{"formula": "gaseous MoI5⁺", "case": "triplet, rearranged, cation of: molybdenum pentaiodide", "xc": "ωB97X-D3(BJ)", "remark": "a ground state's spin is unsure", "shortest Mo-I distance [Å]": 2.459}